Computed values

compound, method, remark, result
"one Cr atom on free-standing nanoporous graphene with a H-terminated one-ring pore (6 C atoms removed, 6 rim atoms each bonded to one H)", RPBE on r²SCAN+rVV10 geometries, not checked against measurements; assumes that the spin changes freely, penetration barrier through the sheet from the landing site 1.30 eV
isolated Hf atom on unsupported graphene with a 21.8° tilt GB made up of five- and seven-membered rings, r²SCAN+rVV10, not checked against measurements; assumes that the spin changes freely, penetration barrier through the sheet from the landing site 4.46 eV
one Y atom on free-standing graphene with a V1 defect (single C vacancy), RPBE on r²SCAN+rVV10 geometries, not checked against measurements, penetration barrier through the sheet from the landing site 5.14 eV
"K/1T-HfS2 monolayer with one upper-face S monovacancy (one K atom, no substrate)", rev-vdW-DF2 on r²SCAN+rVV10 geometries, not checked against measurements, "permeation barrier through the sheet from the upper side, relative to the adsorption site where the atom lands 4.22 eV; permeation barrier through the sheet from the lower side, relative to the adsorption site where the atom lands 4.29 eV"
one Ag atom on free-standing monolayer 1H-MoSe2 with one Mo vacancy, r²SCAN+rVV10, "not checked against measurements; the atom falls into the opening, which then holds it; leaving the opening costs more", penetration barrier through the sheet from the landing site 0.00 eV
single Pb atom on freestanding 1H-phase WS2 monolayer with two S vacancies on opposite faces at nearest sites, rev-vdW-DF2 on r²SCAN+rVV10 geometries, not checked against measurements, penetration barrier through the sheet from the landing site 5.60 eV
one Au atom on free-standing monolayer 1H-MoS2 with O in place of one S of the upper face, rev-vdW-DF2 on r²SCAN+rVV10 geometries, not checked against measurements, "permeation barrier through the sheet from the upper side, relative to the adsorption site where the atom lands 5.83 eV; permeation barrier through the sheet from the lower side, relative to the adsorption site where the atom lands 5.88 eV"
lone Pd atom on free-standing defective graphene with a two-atom vacancy, RPBE on r²SCAN+rVV10 geometries, not checked against measurements; leaving the opening costs more, penetration barrier through the sheet from the landing site 0.18 eV
single Al atom on free-standing graphene with a C monovacancy whose 3 edge atoms are substituted by N, RPBE on r²SCAN+rVV10 geometries, not checked against measurements; leaving the opening costs more, penetration barrier through the sheet from the landing site 2.07 eV
one Al atom on free-standing pristine monolayer 1H-MoSe2, RPBE on r²SCAN+rVV10 geometries, not checked against measurements, penetration barrier through the sheet from the landing site 2.20 eV
one Hf atom adsorbed on free-standing monolayer h-BN perforated by a six-atom (one-ring) hole, r²SCAN+rVV10, "not checked against measurements; the atom falls into the opening, which then holds it; leaving the opening costs more", penetration barrier through the sheet from the landing site 0.00 eV
isolated ruthenium atom on a free-standing hexagonal BN monolayer with a single boron vacancy, RPBE on r²SCAN+rVV10 geometries, not checked against measurements; leaving the opening costs more, penetration barrier through the sheet from the landing site 2.18 eV
"one cobalt atom on a free-standing, defect-free hexagonal BN monolayer", rev-vdW-DF2 on r²SCAN+rVV10 geometries, not checked against measurements; assumes that the spin changes freely, penetration barrier through the sheet from the landing site 4.63 eV
single In atom on freestanding monolayer 1H-MoS2 with an O_S substitutional defect in the upper face, RPBE on r²SCAN+rVV10 geometries, not checked against measurements, "permeation barrier through the sheet from the upper side, relative to the adsorption site where the atom lands 7.29 eV; permeation barrier through the sheet from the lower side, relative to the adsorption site where the atom lands 7.06 eV"
Pd adatom on free-standing single-layer 1H-MoS2 containing three empty S columns about one ring, rev-vdW-DF2 on r²SCAN+rVV10 geometries, not checked against measurements; assumes that the spin changes freely; leaving the opening costs more, penetration barrier through the sheet from the landing site 1.65 eV
"Pb single atom on pristine 2D hexagonal bilayer SiO2, free-standing", HSE06+rVV10 on r²SCAN+rVV10 geometries, not checked against measurements, penetration barrier through the sheet from the landing site 1.92 eV